DFT results

H interstitial near SiO$_2$ on both polar faces of Al$_{0.25}$Ga$_{0.75}$N, 3.6 Å into the amorphous SiO2 from interface 2, the N face, (000-1), of Al0.25Ga0.75N against SiO2, bonded to 1 O at charge +1, bonded to 1 Ga at charge -1 by HISS (remark: one site in one model; shallow levels aren't counted; includes a wider rearrangement of the stack) -> stable charge with the Fermi level at the VBM of Al0.25Ga0.75N 1 e, stable charge with the Fermi level at the CBM of Al0.25Ga0.75N -1 e
•N≡Al2Ga dangling bond with an added F, near the interface of Si$_3$N$_4$ on polar-face Al$_{0.25}$Ga$_{0.75}$N, 1.0 Å into the Al0.25Ga0.75N from interface 2, the N face, (000-1), of Al0.25Ga0.75N against Si3N4 by HISS (remark: one site in one model; shallow levels aren't counted; a lower structure may be missing; the passivant doesn't stay bonded at the defect; the defect moves or rebonds away from this site; a nearby site is lower; a lower state of another sort isn't counted; its depth differs with its charge) -> stable charge with the Fermi level at the VBM of Al0.25Ga0.75N 0.00 e, stable charge with the Fermi level at the CBM of Al0.25Ga0.75N -2 e
oxygen vacancy with an added nitrogen atom near the interface of Al$_2$O$_3$ deposited on Al$_{0.25}$Ga$_{0.75}$N(0001), 1.1 Å into the amorphous Al2O3 from interface 2, the N face, (000-1), of Al0.25Ga0.75N against Al2O3 by TASK (remark: one site in one model; shallow levels aren't counted) -> stable charge with the Fermi level at the VBM of Al0.25Ga0.75N 1 e, stable charge with the Fermi level at the CBM of Al0.25Ga0.75N -1 e